Calculated properties

formula  space group  case  theory  net magnetization [μB/atom]
Ge₂MnSe₄  No. 166  at 2 GPa  r2SCAN+rVV10  0.52
Ta3Ti2CN4  P-6m2  on the lattice of Ta3V2CN4  r²SCAN  0.13
Ru-Cu compound Ru₂Cu  No. 187  -  LDA  0.00
CoGa₂Se₄ (cobalt gallium selenide)  No. 121  biaxially strained by +1.5% in the (001) plane, cell otherwise fixed  LDA  0.00